Simulation summary

Nb₆Mo₅Ti (space group Immm); PET-OMat-S (machine-learned potential) (remark: without LO-TO splitting); highest optical phonon frequency at Γ 252 1/cm